* Fe$_{3}$Co$_{4}$ (space group No. 139), (001) surface plane: DFT (r2SCAN) surface energy σ 2.8 J m⁻²
* Ag$_{2}$InGaTe$_{4}$ (space group No. 82): DFT (r2SCAN) K$_{0}$ 44 GPa
* K$_{4}$BeAs$_{2}$ (space group No. 166): r2SCAN+rVV10 formation energy -0.6 eV/atom
* Os$_{2}$Si$_{3}$ (space group No. 116), (101) surface plane: DFT (r2SCAN) (remark: may be polar) surface energy σ 2.4 J m⁻²
* BaPo (space group No. 225): the relaxation of a second structure type (r2SCAN+rVV10) change in DFT band gap on going to the zinc-blende structure 0.57 eV, relative change in volume on going to the zincblende phase 36.7 %
* merwinite (Ca$_{3}$MgSi$_{2}$O$_{8}$): diffusion Monte Carlo on cohesion (with LDA's fixed nodes) diffusion Monte Carlo cohesive energy 6.085 eV/atom
* NiVO$_{4}$ (space group No. 12): r2SCAN+DMFT at 600 K magnetic-ion share of the DMFT DOS at the gap edge where that share is smaller (0 if gapless or if a wide band sets the gap) 0.00 %
* CaPbF$_{6}$ (space group No. 225): DFT (r2SCAN) net magnetization 0.0 μB per atom
* Ca$_{2}$Ni$_{3}$P$_{4}$ (space group No. 115): DFT (r2SCAN) net magnetization 0.0 μB per atom
* Ti$_{2}$TaSi$_{2}$ (space group No. 127), (221) surface plane: DFT (r2SCAN) surface energy σ 2.4 J m⁻²
* CrVO4-type InPO$_{4}$ (space group No. 63): hybrid DFT (HSE06) calculated band gap 4.5 eV [experiment: band gap = 4.5 eV (orthorhombic)]
* CuNiSe$_{2}$ (space group No. 2): DFT (r2SCAN) K$_{0}$ 64 GPa
* RhBO$_{3}$ (space group No. 167): the RPA on formation and cohesion (on r2SCAN's orbitals) E$_{coh}$ (RPA) 5.46 eV/atom, ACFDT-RPA formation energy -1.73 eV/atom
* Ca5Si2N6 (space group C2/c): derived from diffusion Monte Carlo on cohesion (with LDA's fixed nodes) and from the RPA on formation and cohesion (on r2SCAN's orbitals) RPA underbinding in the cohesive energy 0.24 eV/atom
* Nb$_{2}$Pt$_{3}$ (space group No. 71): DFT (r2SCAN) shear elastic modulus 108 GPa, elastic modulus 283 GPa
* Be$_{4}$Te$_{3}$Se (space group No. 115): r2SCAN+rVV10 net magnetization 0.0 μB per atom